DFT results

Cs2Au2ZnHgTe4 [C222] by r2SCAN+D3(BJ)-ATM => average high-frequency dielectric constant 6.360, long-wavelength index of refraction (isotropic average) 2.522
BaAuZn2Si [I4mm] by SCAN => average DOS within approximately ±0.2 eV of the Fermi level 0.339 states/eV per atom
Y2Ag2TeSSe2 [Cm] by MACE-MPA-0 (machine-learned potential) => volume 25.5 Å³/atom
Cs3H2F [Immm] by DFT-r2SCAN => static dielectric constant κ 9.0
Cr2Mn3Al [P4/mmm], at 20 GPa by rSCAN => average DOS within approximately ±0.2 eV of the Fermi level 0.504 states/eV per atom
SnGe5 [Imm2], +1.5% biaxial strain in the (010) plane by GFN1-xTB (tight binding) (remark: without LO-TO splitting) => highest optical phonon frequency at Γ 238 cm^-1
Ga4AlP4Sb [Imm2], -1% biaxial strain in the (001) plane by DFT-PBEsol => volume 21.4 Å³/atom
Ti4PdAg3 [P4/mmm] by DFT-PBEsol => bulk modulus K 138 GPa
TaNbPt2Pd8 [C2/m], +1.5% uniaxial strain along [100] by CHGNet 0.3.0 (machine-learned potential) => lowest zone-center optical phonon frequency (negative if imaginary) 15.69 cm^-1
Cd3Pt6CoNi2 [C2/m] by HSE03 => average DOS within approximately ±0.4 eV of the Fermi level 0.305 states/eV per atom, near-EF spin polarization -16.61 %, largest on-site spin moment 2.663 Bohr magnetons
Sr2Ge3Al [P-6m2] by MACE-MPA-0 (machine-learned potential) => shear modulus (VRH average) 16.65 GPa, Young's modulus E in the Hill approximation 43.98 GPa, C11 69.54 GPa, C12 50.50 GPa, C13 16.60 GPa, C33 68.04 GPa
TiTa2C3 [Immm] by DFT (LDA) => volume 10.5 Å³/atom